Computed values

With a mean-field microkinetic model on r2SCAN+rVV10//rev-vdW-DF2 (worse than guessing on published processes), we obtain for AB-type thermal ALD of Rh on Rh(111) (A = CpRh(CO)2, B = HCHO) (doses: 10 Pa for 2 s then 100 Pa for 10 s, with 5 s purges) (remark: this model missed its lab check; the model has no sink for the precursor's carbon, so any that stays limits growth; the slab's lower magnetic state isn't used; no growth of Rh, with solid C favoured; that may be false, as this functional puts deposition too far uphill) a net number of Rh atoms deposited per unit area per cycle at 100 °C of 0.00 atoms/nm², a net number of Rh atoms deposited per unit area per cycle at 200 °C of 0.0050 atoms/nm², a net number of Rh atoms deposited per unit area per cycle at 300 °C of 0.00 atoms/nm² and a net number of Rh atoms deposited per unit area per cycle at 400 °C of 0.0060 atoms/nm².